With r²SCAN, we obtain for a pair made of an O-on-P substitution and a Si-on-Ga substitution in zinc-blende gallium phosphide (space group #216) a lowest total energy found for defects 4.52 Å apart minus that of the nearest pair in the +2 charge state of 0.11 eV.